Calculated properties

Formula	System	Theory	Remark	Change in the cell's dipole moment on adsorption (positive if its positive end points outward) [e Å]	Zero-point correction to the adsorption energy [eV]	Harmonic entropy of adsorption (250 °C, 1 bar) [J/(mol K)]
alpha-cristobalite SiO2(101) with 4.9 surface NH2 sites/nm²	(cyclopentadienyl)tris(dimethylamido)hafnium adsorbed, 1.63 nm² supercell	r²SCAN+rVV10	the slab has a lower form; the surface is metastable, as it has a lower form	-0.04	0.04	-209